Calculated properties

| compound | space group | theory | remark | computed band gap Eg [eV] | experiment |
|---|---|---|---|---|---|
| Ta₃Ac₃N₈ | P4/mbm | DFT-HSE06 | - | 0.00 | - |
| Os₄GeSi₅ | P2₁2₁2 | DD-RSH-CAM with r2SCAN's spin-orbit coupling | - | 1.19 | - |
| orthorhombic magnesium silicon nitride | Pna2₁ | DFT-HSE06 | - | 5.55 | band gap 5.6 eV (X-ray emission and absorption) |
| BaCa7Mn15BeP16 | P3m1 | DFT-HSE06 | - | 1.14 | - |
| Na2ZnGeO4 | Pna21 | DFT-HSE06 | - | 4.50 | - |
| Na₂Dy₈Ge₆O₂₆ | P3̄ | DFT-r2SCAN | 4f levels left out | 3.74 | - |
| MgCa₃Te₄ | Pm3̄m | HSE06 with spin-orbit coupling | - | 0.65 | - |
| Sn₄TeSe₃ | P2₁3 | DFT-HSE06 | - | 1.36 | - |
| CsKAgTeBr | Cmc21 | DD-RSH-CAM with spin-orbit coupling | - | 2.34 | - |
| Pb₄Ca₃S₇ | R3 | DFT-HSE06 | - | 2.32 | - |
| Sn₂HfS₆ | P3̄1m | DD-RSH-CAM with spin-orbit coupling | - | 1.84 | - |
| SnCrF₇ | Imma | DFT-HSE06 | - | 5.59 | - |